Simulation summary

Within PBEsol ΔSCF on HSE06 geometries, an Al atom (bonded to 4 O at 1.71 to 1.84 Å; 2.7 Å from the defect's centre; 0.2 Å into the amorphous In3GaZn2O8 from the interface) at an O vacancy (charge +2; 1.2 Å into the amorphous Al2O3 from the interface) in a stack of amorphous Al2O3/amorphous In3GaZn2O8 heterostructure (remark: atoms' shifts narrowly missed their lab check; one small model of the interface; includes a wider rearrangement of the stack; the frozen core made Al's shifts 12% off in test molecules; includes this model's interface dipole) is found to have a core-level Al 2p binding-energy shift (relative to the mean line inside the amorphous Al2O3 without the defect) of -0.13 eV, an initial-state part of the Al 2p shift (relative to the mean line inside the amorphous Al2O3 without the defect) of -0.01 eV and a final-state (screening) part of the Al 2p shift (relative to the mean line inside the amorphous Al2O3 without the defect) of -0.12 eV.
Within HSE06 ΔSCF, an Al atom (bonded to 3 O at 1.68 to 1.79 Å and 1 H at 1.69 Å; bonded to the added H; 1.2 Å into the amorphous Al2O3 from the interface) at an O vacancy with added H (charge +1; 1.1 Å into the amorphous Al2O3 from the interface) in a stack of amorphous Al2O3/amorphous SiO2 heterostructure (remark: atoms' shifts narrowly missed their lab check; one small model of the interface; the frozen core made Al's shifts 12% off in test molecules) is found to have a core-level Al 2p binding-energy shift (relative to the mean line inside the amorphous Al2O3 without the defect) of 0.86 eV.
An Al atom (bonded to 4 O at 1.73 to 1.79 Å; 2.3 Å from the defect's centre; 3.4 Å into the amorphous Al2O3 from the interface) at an O vacancy with added H (charge +3; 3.4 Å into the amorphous Al2O3 from the interface) in a stack of amorphous Al2O3/amorphous InGaZnO4 heterostructure was studied in HSE06 ΔSCF (remark: atoms' shifts narrowly missed their lab check; one small model of the interface; includes a wider rearrangement of the stack; atoms move off their sites; the passivant doesn't stay bonded at the defect; the frozen core made Al's shifts 12% off in test molecules), where its core-level Al 2p binding-energy shift (relative to the same atom without the defect) equals 0.78 eV.
C on Al's site next to La on Al's site in alpha-Al2O3 in R-3c (charge +1, atom: Al with 6 O at 1.79 to 2.25 Å, 3.1 Å from the defect) was studied in r2SCAN ΔSCF (remark: such values missed their lab check, which had only other elements), where its core-level Al 2p binding-energy shift (relative to the perfect crystal) equals 0.64 eV, its initial-state part of the Al 2p shift (relative to the perfect crystal) equals 0.62 eV and its final-state (screening) part of the Al 2p shift (relative to the perfect crystal) equals 0.02 eV.
Within HSE06 ΔSCF, an Al atom (bonded to 4 O at 1.75 to 1.77 Å; 2.2 Å from the defect's centre; 3.2 Å into the amorphous Al2O3 from the interface) at an O vacancy (charge +2; 1.1 Å into the amorphous Al2O3 from the interface) in a stack of amorphous ZrO2 on amorphous Al2O3 (remark: atoms' shifts narrowly missed their lab check; one small model of the interface; the frozen core made Al's shifts 12% off in test molecules) is found to have a core-level Al 2p binding-energy shift (relative to the same atom without the defect) of 0.91 eV.
An Al atom (bonded to 4 O at 1.73 to 1.84 Å and 1 F at 2.10 Å; bonded to the added F; 2.8 Å into the amorphous Al2SiO5 from the interface at the Ga face (0001) of GaN) at a Ga dangling bond (backed by three N) with added F (charge 0; 0.2 Å into the GaN from the interface at the Ga face (0001) of GaN) in a stack of Al2SiO5 on (0001) GaN was studied in PBEsol ΔSCF on HSE06 geometries (remark: atoms' shifts narrowly missed their lab check; one small model of the interface; the frozen core made Al's shifts 12% off in test molecules), where its core-level Al 2p binding-energy shift (relative to the same atom without the defect) equals 0.06 eV, its initial-state part of the Al 2p shift (relative to the same atom without the defect) equals 0.04 eV and its final-state (screening) part of the Al 2p shift (relative to the same atom without the defect) equals 0.02 eV.
Within LAK ΔSCF on r2SCAN geometries, an added Al atom (bonded to 3 O at 1.84 to 1.90 Å and 1 Mo at 2.75 Å; 1.0 Å outside the electrode's outer plane) at Al on Mo's site (1.0 Å outside the electrode's outer plane) in a stack of Mo(110)–amorphous Al2O3–Mo(110) junction with O added at an areal density of 6.2 nm⁻² (remark: atoms' shifts narrowly missed their lab check; one small model of the interface; the stack has a lower, rebuilt form; the shift's zero is unsure by a few tenths of an eV; the frozen core made Al's shifts 12% off in test molecules) is found to have a core-level Al 2p binding-energy shift (relative to the mean line 3 to 5.5 Å from the metal in the amorphous Al2O3 without the defect) of -1.59 eV.
An Al atom (bonded to 4 O at 1.71 to 1.81 Å; 2.5 Å from the defect's centre; 0.7 Å into the amorphous Al2O3 from the interface) at an O vacancy (charge +2; 1.9 Å into the amorphous Al2O3 from the interface) in a stack of a-Al2O3/bixbyite In2O3(001) was studied in r2SCAN ΔSCF on HSE06 geometries (remark: atoms' shifts narrowly missed their lab check; one small model of the interface; includes a wider rearrangement of the stack; the frozen core made Al's shifts 12% off in test molecules), where its core-level Al 2p binding-energy shift (relative to the mean line inside the amorphous Al2O3 without the defect) equals -0.48 eV.
An Al atom (bonded to 5 O at 1.82 to 1.92 Å; 4.6 Å from the defect's centre; 2.2 Å into the amorphous Al2O3 from the interface) at an O vacancy with added H (charge +3; 2.6 Å into the amorphous Al2O3 from the interface) in a stack of amorphous Al2O3 on amorphous InGaZn4O7 was studied in r2SCAN ΔSCF on HSE06 geometries (remark: atoms' shifts narrowly missed their lab check; one small model of the interface; includes a wider rearrangement of the stack; atoms move off their sites; the passivant doesn't stay bonded at the defect; the frozen core made Al's shifts 12% off in test molecules), where its core-level Al 2p binding-energy shift (relative to the same atom without the defect) equals 0.96 eV.
Within PBEsol ΔSCF on HSE06 geometries, an Al atom (bonded to 4 O at 1.87 to 2.08 Å; 1.7 Å from the defect's centre; 5.1 Å into the amorphous Al2O3 from the interface) at an O vacancy (charge 0; 3.5 Å into the amorphous Al2O3 from the interface) in a stack of Al2O3-on-germanium system with (001) substrate orientation (remark: atoms' shifts narrowly missed their lab check; one small model of the interface; the frozen core made Al's shifts 12% off in test molecules) is found to have a core-level Al 2p binding-energy shift (relative to the mean line inside the amorphous Al2O3 without the defect) of -0.20 eV, an initial-state part of the Al 2p shift (relative to the mean line inside the amorphous Al2O3 without the defect) of 0.62 eV and a final-state (screening) part of the Al 2p shift (relative to the mean line inside the amorphous Al2O3 without the defect) of -0.82 eV.
Within HSE06 ΔSCF on r2SCAN geometries, Sb incorporated on the Al sublattice (SbAl) in rhombohedral perovskite LaAlO3 (charge +2, atom: Al with 6 O at 1.87 to 1.93 Å, 3.8 Å from the defect) (remark: such values missed their lab check, which had only other elements) is found to have a core-level Al 2p binding-energy shift (relative to the perfect crystal) of 0.31 eV.
Within r2SCAN ΔSCF on HSE06 geometries, an Al atom (bonded to 4 O at 1.73 to 1.82 Å; 4.1 Å from the defect's centre; 4.6 Å into the amorphous Al2O3 from the interface at the Ga face (0001) of GaN) at interstitial H (charge -1; 3.3 Å into the amorphous Al2O3 from the interface at the Ga face (0001) of GaN) in a stack of Al2O3 on GaN(0001) (remark: atoms' shifts narrowly missed their lab check; one small model of the interface; the glass has partly ordered; includes a wider rearrangement of the stack; the frozen core made Al's shifts 12% off in test molecules) is found to have a core-level Al 2p binding-energy shift (relative to the same atom without the defect) of 0.06 eV.
An Al atom (bonded to 5 O at 1.81 to 2.00 Å; 2.7 Å from the defect's centre; 0.2 Å into the amorphous Al2O3 from the interface) at an O vacancy (charge +2; 0.5 Å into the amorphous HfO2 from the interface) in a stack of amorphous HfO2/amorphous Al2O3 heterostructure was studied in HSE06 ΔSCF (remark: atoms' shifts narrowly missed their lab check; one small model of the interface; includes a wider rearrangement of the stack; atoms move off their sites; the frozen core made Al's shifts 12% off in test molecules), where its core-level Al 2p binding-energy shift (relative to the same atom without the defect) equals 0.20 eV.
An Al atom (bonded to 1 O at 1.84 Å and 8 Ti at 2.67 to 3.21 Å; bonded to the added O; 4.1 Å into the electrode from the electrode's outer plane) at interstitial O (4.0 Å into the electrode from the electrode's outer plane) in a stack of a-HfO2 between two Ti3AlC(001) contacts was studied in PBEsol ΔSCF on r2SCAN geometries (remark: atoms' shifts narrowly missed their lab check; one small model of the interface; the stack's own moments are left out; the frozen core made Al's shifts 12% off in test molecules), where its core-level Al 2p binding-energy shift (relative to the mean line inside the electrode without the defect) equals 0.44 eV, its initial-state part of the Al 2p shift (relative to the mean line inside the electrode without the defect) equals 0.33 eV and its final-state (screening) part of the Al 2p shift (relative to the mean line inside the electrode without the defect) equals 0.11 eV.
A complex of Si incorporated on the Al sublattice and an As vacancy (SiAl–VAs) in AlAs (charge 0, atom: Al with 3 As at 2.47 to 2.52 Å, 2.1 Å from the defect) was studied in PBEsol ΔSCF on r2SCAN geometries (remark: such values missed their lab check, which had only other elements; one k-point can split like atoms by about 0.3 eV), where its core-level Al 2p binding-energy shift (relative to the perfect crystal) equals 0.09 eV.
Within HSE06 ΔSCF, an Al atom (bonded to 2 O at 1.74 to 1.78 Å and 1 C at 1.90 Å; 2.9 Å from the defect's centre; 0.4 Å into the amorphous Al2O3 from the interface at the C face (000-1) of 4H-SiC) at an O vacancy (charge +2; 1.8 Å into the amorphous Al2O3 from the interface at the C face (000-1) of 4H-SiC) in a stack of Al2O3 on 4H-SiC(0001) (remark: atoms' shifts narrowly missed their lab check; one small model of the interface; includes a wider rearrangement of the stack; atoms move off their sites; the frozen core made Al's shifts 12% off in test molecules) is found to have a core-level Al 2p binding-energy shift (relative to the same atom without the defect) of 0.96 eV.
Al on Zr's site next to F on O's site in HfZrO4 in Pc (polar orthorhombic phase, Hf and Zr in alternate (001) planes, charge -2, on the O site with 2 Zr at 2.04 to 2.16 Å and 1 Hf at 2.13 Å, atom: Al with 5 O at 1.90 to 1.99 Å and 1 F at 1.92 Å, part of the defect) was studied in PBEsol ΔSCF on r2SCAN geometries (remark: such values missed their lab check, which had only other elements), where its core-level Al 2p binding-energy shift (relative to Al on Hf's site at charge -1) equals 0.03 eV.
Within r2SCAN ΔSCF, Al on Zr's site next to Ge on Zr's site in monoclinic ZrO2 in P21/c (charge -3, atom: Al with 6 O at 1.86 to 2.07 Å, part of the defect) (remark: such values missed their lab check, which had only other elements) is found to have a core-level Al 2p binding-energy shift (relative to Al on Zr's site at charge -1) of -0.39 eV, an initial-state part of the Al 2p shift (relative to Al on Zr's site at charge -1) of -0.38 eV and a final-state (screening) part of the Al 2p shift (relative to Al on Zr's site at charge -1) of -0.01 eV.
Within r2SCAN ΔSCF, Ca on Al's site next to S on N's site in wurtzite AlN in P63mc (charge 0, atom: Al with 3 N at 1.85 to 1.87 Å and 1 S at 2.18 Å, 2.2 Å from the defect) (remark: such values missed their lab check, which had only other elements) is found to have a core-level Al 2p binding-energy shift (relative to the perfect crystal) of 0.27 eV, an initial-state part of the Al 2p shift (relative to the perfect crystal) of 0.36 eV and a final-state (screening) part of the Al 2p shift (relative to the perfect crystal) of -0.09 eV.
Within r2SCAN ΔSCF on HSE06 geometries, an Al atom (bonded to 5 O at 1.78 to 1.98 Å; bonded to the added O; 1.6 Å into the amorphous Al2O3 from the interface) at an As dangling bond (backed by one Al, one Ga and one In) with added OH (charge 0; 0.6 Å into the In0.5Ga0.5As from the interface) in a stack of Al2O3 on In0.5Ga0.5As(001) (As-term.) (remark: atoms' shifts narrowly missed their lab check; one small model of the interface; the alloy is an ordered stand-in; the frozen core made Al's shifts 12% off in test molecules) is found to have a core-level Al 2p binding-energy shift (relative to the same atom without the defect) of 0.39 eV.
Within PBEsol ΔSCF on HSE06 geometries, an Al atom (bonded to 5 O at 1.77 to 1.91 Å; 1.7 Å from the defect's centre; 4.1 Å into the amorphous Al2O3 from the interface) at an O vacancy (charge +2; 2.6 Å into the amorphous Al2O3 from the interface) in a stack of a-Al2O3/β-Ga2O3(-201) (remark: atoms' shifts narrowly missed their lab check; one small model of the interface; the glass has partly ordered; includes a wider rearrangement of the stack; the frozen core made Al's shifts 12% off in test molecules) is found to have a core-level Al 2p binding-energy shift (relative to the same atom without the defect) of 1.09 eV, an initial-state part of the Al 2p shift (relative to the same atom without the defect) of 1.06 eV and a final-state (screening) part of the Al 2p shift (relative to the same atom without the defect) of 0.03 eV.
Within HSE06 ΔSCF, an Al atom (bonded to 4 O at 1.71 to 1.86 Å; 4.5 Å from the defect's centre; 3.2 Å into the amorphous Al2O3 from the interface) at a Si dangling bond (backed by two Si and one O) (charge 0; spin moment 1 μB; 0.6 Å into the Si from the interface) in a stack of Al2O3-on-silicon system with (001) substrate orientation (remark: atoms' shifts narrowly missed their lab check; one small model of the interface; the mean of any spin-split line; the frozen core made Al's shifts 12% off in test molecules) is found to have a core-level Al 2p binding-energy shift (relative to the mean line inside the amorphous Al2O3 without the defect) of -0.78 eV.
Within HSE06 ΔSCF, an Al atom (bonded to 4 N at 1.88 to 1.91 Å; 4.5 Å from the defect's centre; 5.8 Å into the Al0.25Ga0.75N from the interface at the metal face (0001) of Al0.25Ga0.75N) at interstitial H (charge +1; 3.9 Å into the Al0.25Ga0.75N from the interface at the metal face (0001) of Al0.25Ga0.75N) in a stack of Si3N4 on polar-face Al0.25Ga0.75N (remark: atoms' shifts narrowly missed their lab check; one small model of the interface; the frozen core made Al's shifts 12% off in test molecules) is found to have a core-level Al 2p binding-energy shift (relative to the same atom without the defect) of 0.27 eV.
Within HSE06 ΔSCF, an Al atom (bonded to 5 O at 1.78 to 1.96 Å; bonded to the added O; 1.7 Å into the amorphous Al2O3 from the interface at the Ga face (0001) of Al0.25Ga0.75N) at a Ga dangling bond (backed by three N) with added OH (charge 0; 0.3 Å into the amorphous Al2O3 from the interface at the Ga face (0001) of Al0.25Ga0.75N) in a stack of Al2O3 on (0001) Al0.25Ga0.75N (remark: atoms' shifts narrowly missed their lab check; one small model of the interface; the glass has partly ordered; the frozen core made Al's shifts 12% off in test molecules) is found to have a core-level Al 2p binding-energy shift (relative to the same atom without the defect) of -0.06 eV.